Q: What does DFT (r2SCAN) give for an O atom (bonded to 1 In and 3 Ga; 2.63 Å from the defect) at an O vacancy (charge +2; the missing O was bonded to 1 In, 1 Ga and 1 Zn; nearest metals Ga at 2.1 Å, Zn at 2.1 Å, In at 2.5 Å, Ga at 3.0 Å and Zn at 3.4 Å) in non-crystalline InGaZnO$_4$ (remark: such values missed their lab check; a learned potential made the glass)?
A: The quadrupole coupling C_Q of ¹⁷O is -2.78 MHz and the field-gradient asymmetry η is 0.67.